Simulation summary

| crystal | space group | system | method | remark | result |
|---|---|---|---|---|---|
| tetragonal Li2InFeO4 | I-4m2 | - | DFT (PBE) | - | density of states within about 0.2 eV of the Fermi level 0.490 states/eV per atom; spin polarisation near the Fermi level -38.57 %; largest spin moment on one atom 3.530 μB |
| cubic In2O | Pn-3m | - | revPBE | - | density of states within about 0.2 eV of the Fermi level 0.486 states/eV per atom |
| NbW2S5Se | - | freestanding sheet, -1.5% uniaxial strain along the shortest lattice vector | GFN1-xTB (tight binding) | - | density of states within about 0.2 eV of the Fermi level 0.654 states/eV per atom; energy relative to the unstrained cell 2.129 meV/atom; uniaxial stress, positive in tension -1.392 N/m |
| rhombohedral Fe2CoMn | R3m | - | DFT (PBE) | doubtful | density of states within about 0.2 eV of the Fermi level 1.407 states/eV per atom; mean Fermi velocity 2.466 10⁵ m/s; spin polarisation near the Fermi level -6.34 %; largest spin moment on one atom 2.214 μB |